Calculated properties

the reaction Rh(C2H4)2(Cp)* → Rh(C2H4)(Cp)* + C2H4* on Rh(111) precovered with 3.8 NH per nm², 1.57 nm² cell by harmonic transition-state theory on optB88-vdW//rev-vdW-DF2 (remark: the same calculation in rev-vdW-DF2 missed its lab check on clean surfaces' barriers; any barrier to entering the layer is left out; only an estimate, as no saddle converged; may be too fast, as any rise to the separated fragments isn't counted) → log10 of the reactive uptake coefficient at 300 °C, excluding site blocking by the layer -3.2
reaction MoCp(CO)2(NO)* → MoCp(CO)(NO)* + CO* on Mo(110) precovered with 11.4 H per nm², 1.75 nm² surface supercell by harmonic transition-state theory on RPBE//rev-vdW-DF2 (remark: the barrier may be too high, as the path starts above the reactants' lowest state; may be too fast, as any rise to the separated fragments isn't counted) → log10 of the reactive uptake coefficient at 300 °C, excluding site blocking by the layer 0.0
reaction Ru(acac)3* → Ru(acac)2* + acac* on Ru(0001) precovered with 0.6 acac per nm², 1.59 nm² cell, acac: acetylacetonate by harmonic transition-state theory on RPBE//rev-vdW-DF2 (remark: the barrier may be too high, as the path starts above the reactants' lowest state; any barrier to entering the layer is left out; DFT didn't follow the whole path; may be too fast, as any rise to the separated fragments isn't counted) → log10 of the reactive uptake coefficient at 300 °C, excluding site blocking by the layer -25.3
HCOOH* → HCOO* + H* on Ir(111) precovered with 11.6 F/nm², 1.03 nm² surface supercell by harmonic transition-state theory on optB88-vdW//rev-vdW-DF2 (remark: the same calculation in rev-vdW-DF2 missed its lab check on clean surfaces' barriers; the barrier may be too high, as the path starts above the reactants' lowest state; any barrier to entering the layer is left out) → log10 of the reactive uptake coefficient at 300 °C, excluding site blocking by the layer 0.0
the reaction Cu(hfac)(vtms)* → Cu(CF3C(O)CC(CF3)O)(vtms)* + H* on Al-terminated θ-CuAl2(001) precovered with 5.5 CH3 per nm², 1.83 nm² cell, hfac: hexafluoroacetylacetonate, vtms: vinyltrimethylsilane, SiC5H12 by harmonic transition-state theory on RPBE//rev-vdW-DF2 (remark: the surface itself rearranges; the layer rearranges into a higher form than its reference, and a lower one may exist; may be too fast, as any rise to the separated fragments isn't counted) → log10 of the reactive uptake coefficient at 300 °C, excluding site blocking by the layer -36.8